With rev-vdW-DF2, we obtain for the reaction Ru(CH2CHCH2)2(cod)* + O* → Ru(CH2CHCH2)(CH2CHCH)(cod)* + OH* on Ru(0001) (cod: 1,5-cyclooctadiene) (remark: a lower path, on which other bonds change too, may exist) a C-H separation at the saddle point for the dissociating bond of 1.48 Å, a forming H-O bond distance at the TS of 1.25 Å, an absolute value of the transition-state imaginary frequency, frozen slab of 1396 cm-1, a net Bader charge on the adsorbate in the activated complex of -0.96 e and a change in forward activation energy on including zero-point energy of -0.17 eV. With rev-vdW-DF2, we obtain for the H-elimination step cyclo[CH$_2$CH$_2$CH$_2$CHCH]* → cyclo[CH$_2$CH$_2$CHCHCH]* + H* on an Mo(321) slab a C-H separation at the saddle point for the dissociating bond of 1.51 Å, an absolute value of the transition-state imaginary frequency, frozen slab of 916 cm-1, a net Bader charge on the adsorbate in the activated complex of -1.09 e and a change in forward activation energy on including zero-point energy of -0.20 eV.